With r2SCAN+rVV10 with HSE06 band edges, we obtain for F-43m ZnS(100) on R-3 BaSnF6(10-10) a valence offset (film less substrate) of 5.55 eV and a conduction offset (film less substrate) of 1.20 eV. Calculations on the BaZr$_{0.5}$Ti$_{0.5}$O$_{3}$–Ba$_{0.5}$Pb$_{0.5}$Zr$_{0.75}$Ti$_{0.25}$O$_{3}$ heterointerface, coherently strained to (001)-oriented BaZrO$_{3}$ with a dielectric-dependent hybrid with spin–orbit coupling (remark: this method failed a lab check: barrier for electrons) yield an electron barrier from the first layer into the second of 0.115 eV. With r2SCAN+rVV10, we obtain for α-In$_{2}$Se$_{3}$ monolayer (octahedral In down)/Rh(100) (remark: the sheet didn't stay whole) a unrelaxed work of separation of 4.27 J/m², a spacing of 1.65 Å, a work function of the contact of 5.22 eV and a change of vacuum level on adding the sheet of -0.956 eV. With r2SCAN+rVV10 with HSE06 band edges, we obtain for a film of NiAl(110) on ZrO$_{2}$(001) (baddeleyite type) an electron barrier of 1.13 eV. Calculations on AlP(110) (F-43m) contacted by Ti(10-10) (P6$_{3}$/mmc), coincidence cell 3 with r2SCAN+rVV10 with HSE06 band edges (remark: this method failed a lab check: a barrier's change between two metals on one substrate) yield an electron barrier of 0.505 eV and a hole barrier of 1.76 eV. Calculations on the TlI(010) (Cmcm)/Ge(111) (Fd-3m) interface with r2SCAN+rVV10 yield a work of separation of 0.570 J/m², a shortest distance across of 2.71 Å and an interface dipole of -0.845 eV. With r2SCAN+rVV10, we obtain for the Ta(110) (Im-3m)/Ga$_{2}$Te$_{5}$(100) (I4/m) interface a shortest distance across of 2.67 Å and an interface dipole of -0.493 eV. Calculations on the Ge$_{2}$As$_{2}$Te$_{5}$(0001) (P-3m1)/PbS(111) (Fm-3m) interface with r2SCAN+rVV10 with HSE06 band edges yield a valence offset (film less substrate) of -0.438 eV and a conduction offset (film less substrate) of -0.430 eV. Calculations on Im-3m V(110) on C2/m As2Te3(001) with r2SCAN+rVV10 (remark: this method failed a lab check: work of separation) yield a work of separation of 3.00 J/m². Calculations on Pm-3m NiAl(110) on P63/mmc Ru(10-10) with r2SCAN+rVV10 yield a work of separation of 4.25 J/m², a shortest distance across of 2.27 Å and a contact potential of 0.0467 eV. Calculations on the Cs$_{2}$S$_{3}$(010) (Cmc2$_{1}$)/Cu$_{2}$ZnSnS$_{4}$(001) (I-4) interface with r2SCAN+rVV10 yield a work of separation of 0.858 J/m² and a shortest distance across of 2.24 Å. With r2SCAN+rVV10 with HSE06 band edges, we obtain for TlSe(211) (I4/mcm) contacted by MoP(10-11) (P-6m2) (remark: this method failed a lab check: a barrier's change between two metals on one substrate) an electron barrier of 0.479 eV and a hole barrier of 0.0440 eV. Calculations on the Pd(111) (Fm-3m)/CaZn$_{2}$P$_{2}$(0001) (P-3m1) interface with r2SCAN+rVV10 yield a shortest distance across of 2.41 Å and an interface dipole of 1.25 eV. With r2SCAN+rVV10 with HSE06 band edges, we obtain for the CdCN$_{2}$(01-12) (R-3m)/BaSnO$_{3}$(110) (Pm-3m) interface a valence offset (film less substrate) of 1.76 eV and a conduction offset (film less substrate) of 2.77 eV. With a fit to the RPA's screening (on r2SCAN's bands), we obtain for AlGaZnO$_{4}$ (Imma) an inverse range of the screening of 1.48 Å⁻¹. With r2SCAN+rVV10 with HSE06 band edges, we obtain for I4/mcm SrS2(001) on P63/mmc MoTe2(0001) a valence offset (film less substrate) of -1.10 eV and a conduction offset (film less substrate) of 0.0668 eV.